orthorhombic LaInO3 [Pnma] was studied in G0W0 with the Bethe-Salpeter equation (from r²SCAN), where its calculated optical gap by G0W0 and the Bethe-Salpeter equation equals 4.44 eV, its energy of the lowest direct exciton by G0W0 and the Bethe-Salpeter equation equals 4.44 eV and its calculated binding energy of the exciton that the optical gap counts equals 0.26 eV. Sc2SeS2 [Fddd] was studied in G0W0 with the Wannier-Mott model (from r²SCAN) (remark: with the binding by the Wannier-Mott model), where its calculated optical gap by G0W0 and the Bethe-Salpeter equation equals 2.01 eV and its energy of the lowest direct exciton by G0W0 and the Bethe-Salpeter equation equals 2.01 eV.